Computed values

- Zr2Ti2Ru3N7 [R3m], -1.5% biaxial strain in the (0001) plane: r2SCAN+SOC density of states within about 0.4 eV of the Fermi level 0.337 states/eV per atom
- ZrNiGe [Pnma], +2% uniaxial strain along [010]: BLYP density of states within about 0.4 eV of the Fermi level 0.527 states/eV per atom
- GaIn5Te8 [I-4], P = 1 GPa: DFT (LDA) density of states within about 0.4 eV of the Fermi level 0.290 states/eV per atom
- CuCd5O6 [P31m]: DFT (r2SCAN) density of states within about 0.4 eV of the Fermi level 0.173 states/eV per atom, spin polarisation near the Fermi level -79.73 %, largest spin moment on one atom 0.677 μB
- Cu6GdLaCa [P-6m2]: HISS density of states within about 0.4 eV of the Fermi level 0.468 states/eV per atom, spin polarisation near the Fermi level 4.98 %, largest spin moment on one atom 7.235 μB
- WCrB8 [Pmn21], P = 8 GPa: DFT (r2SCAN) density of states within about 0.4 eV of the Fermi level 0.102 states/eV per atom
- SbTeSe4 [P2/m]: rev-vdW-DF2 density of states within about 0.4 eV of the Fermi level 0.367 states/eV per atom, energy relative to the C2/c order -0.402 meV/atom
- ZnRu3Ta8 [P4/mmm]: r2SCAN-L density of states within about 0.4 eV of the Fermi level 0.753 states/eV per atom
- Zr2TiPd2Si3 [Cmc21]: optPBE-vdW density of states within about 0.4 eV of the Fermi level 0.510 states/eV per atom
- UPd2Pb2 [I4/mmm]: DFT-PBEsol density of states within about 0.4 eV of the Fermi level 1.881 states/eV per atom, largest spin moment on one atom 2.632 μB
- NiNbGe [Pnma], -2% (001) biaxial strain: DFT-PBEsol density of states within about 0.4 eV of the Fermi level 0.626 states/eV per atom, energy relative to the unstrained cell 12.55 meV/atom, mean in-plane stress, positive in tension -7.156 GPa
- Ti2Mn2Ir2GaSi [C222], spins up-up-down: DFT-PBEsol (remark: doubtful) density of states within about 0.4 eV of the Fermi level 0.742 states/eV per atom, largest spin moment on one atom 0.410 μB
- Sc8C2N2Se3S [C2/m], -1.5% (001) biaxial strain: DFT (r2SCAN) density of states within about 0.4 eV of the Fermi level 0.265 states/eV per atom, energy relative to the unstrained cell 6.707 meV/atom, mean in-plane stress, positive in tension -4.549 GPa
- Zn4Ni2ScY5 [C2/m], +2% (001) biaxial strain: optB88-vdW density of states within about 0.4 eV of the Fermi level 0.749 states/eV per atom
- Ta3Ge [I-4]: BEEF-vdW density of states within about 0.4 eV of the Fermi level 0.655 states/eV per atom
- CuPd3Mg4 [Cmcm]: hybrid DFT (HSE06) density of states within about 0.4 eV of the Fermi level 0.291 states/eV per atom
- ZnVAlO4 [Imma], spins ferromagnetic: DFT (r2SCAN) density of states within about 0.4 eV of the Fermi level 0.208 states/eV per atom, spin polarisation near the Fermi level 100 %, largest spin moment on one atom 1.860 μB
- In2Cu2Au7 [Immm], under biaxial strain of +3% in the (001) plane, other dimensions fixed: DFT-PBEsol density of states within about 0.4 eV of the Fermi level 0.328 states/eV per atom, energy relative to the unstrained cell 24.67 meV/atom, mean in-plane stress, positive in tension 7.141 GPa
- Ga2Zn4N [I41/amd]: DFT-PBEsol density of states within about 0.4 eV of the Fermi level 0.251 states/eV per atom
- Sn2InAu8 [C2/m]: HSE03 density of states within about 0.4 eV of the Fermi level 0.288 states/eV per atom
- Sc4SiSe2S [Fmmm]: OFR2 density of states within about 0.4 eV of the Fermi level 0.397 states/eV per atom
- TiCu3Al8 [C222], at 6 GPa: AM05 density of states within about 0.4 eV of the Fermi level 0.395 states/eV per atom
- CePd2Al3In5 [Cm], +1.5% biaxial strain in the (100) plane: DFT-PBEsol (remark: doubtful) density of states within about 0.4 eV of the Fermi level 0.925 states/eV per atom
- CaPdGe [P21/c], on the lattice of CaPdSi: MS0 density of states within about 0.4 eV of the Fermi level 0.383 states/eV per atom
- Ni5Ba6Se15 [R32]: DFT (LDA) density of states within about 0.4 eV of the Fermi level 0.689 states/eV per atom
- Pd5Pt2Co [I4/mmm], ferromagnetically ordered: DFT-PBEsol density of states within about 0.4 eV of the Fermi level 1.440 states/eV per atom, spin polarisation near the Fermi level -30.31 %, largest spin moment on one atom 2.109 μB
- VMo3Te8 [Imm2]: DFT (LDA) density of states within about 0.4 eV of the Fermi level 0.408 states/eV per atom
- MoNb10 [C2/m], P = 6 GPa: r2SCAN+SOC density of states within about 0.4 eV of the Fermi level 1.217 states/eV per atom
- SnTe2 [Pa-3], -1.5% biaxial strain in the (111) plane: BLYP (remark: doubtful) density of states within about 0.4 eV of the Fermi level 0.516 states/eV per atom
- elemental selenium [Cmme], P = 6 GPa: optPBE-vdW density of states within about 0.4 eV of the Fermi level 0.549 states/eV per atom
- Al5Mn2Hf [I4/mmm]: DFT (LDA) density of states within about 0.4 eV of the Fermi level 0.465 states/eV per atom, largest spin moment on one atom 2.038 μB
- CuNi2Sc3 [P-3m1]: hybrid DFT (HSE06) density of states within about 0.4 eV of the Fermi level 0.538 states/eV per atom